Simulation summary

Compound, Case, Method, Remark, Segregation energy from the film's middle (negative if favorable) [eV per Ti]
"slab model of the orthorhombic Pca21 HfO2 (111) surface (free-standing, 6 cation layers)", "polar axis c, with 1 × (OH⁻ added on the positive face and H⁺ added on the negative face), doped with 1 Ti for Hf per 45 Å² cell, dopants in the outermost cation layer at the polarization's negative face", one-shot HSE06 on r2SCAN+rVV10 orbitals and geometries, the same calculation in r2SCAN+rVV10 missed its lab check, -0.284